Calculated properties

TiSi2, (001) film, about 8 Å thick by DFT (LDA) → computed energy band gap 0.00 eV
NaH(001) (No. 225), film thickness 7.2 Å by DFT-r2SCAN → computed energy band gap 3.74 eV
fcc Ni(111), film thickness 6.1 Å by WC → DOS near E$_F$ (about ±0.2 eV) 1.839 states/eV per atom, spin polarisation in the vicinity of the Fermi level -82.20 %, maximum local spin moment 0.729 μ_B
SnSi$_3$ (No. 146), neutral vacant Sn site (site 3 of 3), supercell of 24 atoms, under silicon-rich conditions by DFT (LDA) → defect formation energy 3.08 eV
InSi$_2$TaO$_8$ (No. 119), neutral O self-interstitial, 36-atom cell, chemical potentials of the pure elements by DFT-r2SCAN (remark: doubtful: it includes the strain energy of another functional's geometry) → defect formation energy 2.33 eV
GeSi$_4$ (No. 8), Mg dopant on a Si site (site 1 of 8), 1 in every 24 substituted by DFT-HSE06 → computed largest gap near E$_F$ 0.387 eV, computed energy gap between occupied and unoccupied states 0.000 eV; vs lab value: Si0.8Ge0.2 (alloy, amorphous): optical gap 1.62 eV (film, hydrogenated (a-Si1-xGex:H), glow discharge)
Sb$_2$S$_3$ (No. 62), freestanding sheet, number of layers: 2 by SevenNet-l3i5+D3(BJ) (machine-learned potential) → cleaving energy 0.59 J m-2
GeSiO$_4$(100) (No. 65), film thickness 15.3 Å by PW91 → E$_{vac}$ − E$_{VBM}$ 8.02 eV